formula; space group; system; method; remark; result
Ti2PdZn; F-43m, cubic; Zn-site Ga (GaZn), 1 out of 8; HSE06 hybrid DFT; -; "DOS within ~0.4 eV of EF 0.571 states/eV per atom; spin polarization ratio near the Fermi energy 32.79 %; total spin moment per cell 21.84 μB; largest atomic spin magnetic moment 1.385 μB"
Y6Al2O; Fm-3m, cubic; Al-site Ge (GeAl), 12.5% Ge doping; TM; -; DOS within ~0.4 eV of EF 0.911 states/eV per atom
La8Bi3Te4Se; R-3m; neutral Se-on-Te antisite (site 1 of 2), 32-atom cell; OFR2; -; DOS within ~0.4 eV of EF 0.600 states/eV per atom
TaPdZn2; P4/mmm, tetragonal; neutral Pd antisite on the Ta site (PdTa), supercell size: 32 atoms; OFR2; -; DOS within ~0.4 eV of EF 0.478 states/eV per atom
Sr2Rh5Zn5; Pmmm, orthorhombic; -; r2SCAN meta-GGA; -; DOS within ~0.4 eV of EF 0.561 states/eV per atom
ordered Zr0.5Ti0.5Te2; P2/m, monoclinic; neutral Te antisite on the Ti site (TeTi), supercell size: 24 atoms; DFT-LDA; -; DOS within ~0.4 eV of EF 0.422 states/eV per atom
Sc2Cu2Bi; P4/mbm, tetragonal; neutral missing Sc atom (VSc), supercell size: 30 atoms; r2SCAN meta-GGA; -; DOS within ~0.4 eV of EF 0.585 states/eV per atom
Ti3W3Al2C4; P3m1, trigonal; -; DFT-LDA; -; DOS within ~0.4 eV of EF 0.460 states/eV per atom
ordered Mg1.5Zn0.5ScAu; P-4m2, tetragonal; Zn-site Ga (GaZn), 1 out of 4; r2SCAN meta-GGA; -; DOS within ~0.4 eV of EF 0.434 states/eV per atom
Si4C3Ge; Pmn2_1, orthorhombic; neutral missing Ge atom (VGe), supercell size: 32 atoms; HSE12s; -; DOS within ~0.4 eV of EF 0.096 states/eV per atom
IrAl6Si2; P31m, trigonal; Ir-site Ag (AgIr), 1 out of 6; v2-sregTM; doubtful; DOS within ~0.4 eV of EF 0.271 states/eV per atom
Hf3Nb4C2N5; Cm, monoclinic; -; r2SCAN+SOC; -; DOS within ~0.4 eV of EF 0.317 states/eV per atom
ordered Al0.5Ga0.5P0.5As0.5; I-4m2, tetragonal; -; WC; -; DOS within ~0.4 eV of EF 0.443 states/eV per atom
ordered Nb2BSn0.5Ge0.5; P-6m2, hexagonal; neutral O at an interstitial site (O_{i}), supercell size: 32 atoms; DFT (PBEsol); -; DOS within ~0.4 eV of EF 0.434 states/eV per atom
Ti8Al2C3N3; P3m1, trigonal; -; DFT-LDA; -; DOS within ~0.4 eV of EF 0.416 states/eV per atom
CaMg4Ag2; P4_2/mnm, tetragonal; -; AM05; -; DOS within ~0.4 eV of EF 0.404 states/eV per atom
Pt5Ni3Cu8; C2/m, monoclinic; -; HISS; -; DOS within ~0.4 eV of EF 0.320 states/eV per atom
MgAu3Cu; C2/c, monoclinic; -; r2SCAN+rVV10; -; DOS within ~0.4 eV of EF 0.282 states/eV per atom
low-temperature triclinic iridium ditelluride; -; Te-site As (AsTe) (site 3 of 5), 1 out of 30; r2SCAN meta-GGA; -; DOS within ~0.4 eV of EF 0.412 states/eV per atom
NiAs-type IrSn; -; -; optB86b-vdW; -; DOS within ~0.4 eV of EF 0.443 states/eV per atom
silver indium selenide; R-3m, rhombohedral; In-site Pb (PbIn), 1 out of 7; OFR2; -; DOS within ~0.4 eV of EF 0.363 states/eV per atom
Nb4GaS8; F-43m; neutral S vacancy (4-fold site), 26-atom cell; r2SCAN meta-GGA; -; DOS within ~0.4 eV of EF 0.386 states/eV per atom
ZrCu2Sn; P6_3/mmc, hexagonal; -; r2SCAN+SOC; -; DOS within ~0.4 eV of EF 0.261 states/eV per atom
ZrIr2Ni; P4/mmm, tetragonal; -; MS1; -; DOS within ~0.4 eV of EF 0.712 states/eV per atom
AuTlSb; Pna21; Ag substituting for Tl (site 2 of 2), 1 in 8; HSE06 hybrid DFT; -; DOS within ~0.4 eV of EF 0.262 states/eV per atom
Heusler ZrNi2In; Fm-3m; -; DFT (PBEsol); -; DOS within ~0.4 eV of EF 0.733 states/eV per atom
ScZrTiAl; P4/nmm, tetragonal; neutral Zr antisite on the Al site (ZrAl), supercell size: 32 atoms; HISS; -; DOS within ~0.4 eV of EF 0.726 states/eV per atom
SrAgCuSi2; I-4m2, tetragonal; Ag-site Cd (CdAg), 1 out of 5; DFT (PBEsol); -; DOS within ~0.4 eV of EF 0.301 states/eV per atom
Ba2AgPd3Zn4; C222; -; r2SCAN meta-GGA; -; "DOS within ~0.4 eV of EF 0.408 states/eV per atom; modulus of rigidity (Hill average) 13.53 GPa; Hill-averaged Young's modulus 37.69 GPa; polycrystalline Poisson's ratio ν (Hill average) 0.392; polycrystalline P-wave velocity 3.207 km/s; transverse wave speed cT in a polycrystalline solid 1.349 km/s"
ordered YCdAl0.75Ga0.25; Imm2, orthorhombic; -; r2SCAN meta-GGA; -; DOS within ~0.4 eV of EF 0.544 states/eV per atom
Pt11Al5; P2/m; Ir substituting for Pt (site 1 of 7), 1 in 22; vdW-DF2; -; DOS within ~0.4 eV of EF 0.383 states/eV per atom
Pd5CuAs; P4/mmm, tetragonal; As-site Al (AlAs), 1 out of 4; BEEF-vdW; -; DOS within ~0.4 eV of EF 0.626 states/eV per atom